Simulation summary

TaOS (space group Cmmm) was studied in MACE-MPA-0 (machine-learned potential), where its K0 equals 165 GPa.

orthorhombic HfN4Ti2Zr (space group Pmmm, orthorhombic) (biaxially strained by +1.6% in the (010) plane) was studied in SevenNet-l3i5 (machine-learned potential), where its V/N equals 11.2 Å³ per atom.

Within GGA-PBEsol, trigonal Au3CsSe2 (space group P-3m1, trigonal) (biaxially strained by -0.75% in the (10-10) plane) is found to have a minimum optical phonon frequency ω_min at the Γ point (imaginary modes negative) of 36.10 1/cm, an average high-frequency dielectric constant of 6.876 and an isotropically averaged refractive index n(λ → ∞) of 2.622.

tetragonal Cl3Cs2I3Pb2 (space group P-4m2, tetragonal) was studied in r2SCAN+rVV10, where its computed Eg (direct) equals 1.941 eV.

tetragonal CuO (space group P42/mmc, tetragonal) (+1.2% uniaxial strain parallel to [001]) was studied in GGA-PBE, where its N(E) within ~0.2 eV of EF equals 0.560 states/eV per atom, its mean carrier speed at the Fermi energy equals 2.959 10⁵ m/s, its E(ε) − E(0) equals 1.098 meV per atom and its uniaxial stress (tension positive) equals 2.661 GPa.

Within PET-OMAD-S (machine-learned potential), tetragonal IrLaP (space group I41md, tetragonal) (biaxially strained by -1.5% in the (110) plane) is found to have an E(ε) − E(0) of 3.952 meV per atom and an average in-plane stress (tensile positive) of -2.083 GPa.

rhombohedral CaHgMg2O4 (space group R3m, rhombohedral) was studied in HSE06, where its computed Eg (direct) equals 2.688 eV.

Within SevenNet-l3i5 (machine-learned potential), A-site-ordered perovskite Cu3O12Ru4Sr is found to have an E_f of -1.05 eV/atom.

Within GGA-PBEsol, tetragonal CrO (space group P42/mmc, tetragonal) (biaxially strained by +1.6% in the (001) plane) is found to have a V/N of 11.0 Å³ per atom.

Within MACE-MPA-0 (machine-learned potential), chalcopyrite AgAlSe2 (with the lattice vectors of AgGaSe2) is found to have a minimum optical phonon frequency ω_min at the Γ point (imaginary modes negative) of 26.84 1/cm.

Within r²SCAN, NaMnBi (space group P4/nmm) (+1.5% biaxial strain in the (110) plane) is found to have a net magnetization of 0.00 μB per atom.

Within GGA-PBEsol, Na2MgSe2 (space group Ibam) is found to have a polycrystalline shear modulus in the Voigt-Reuss-Hill approximation of 10.41 GPa, a Young's modulus E in the Hill approximation of 27.63 GPa, a Poisson's ratio (Hill) of 0.327, a vL (polycrystal) of 3.659 km/s and a polycrystalline shear wave velocity of 1.857 km/s.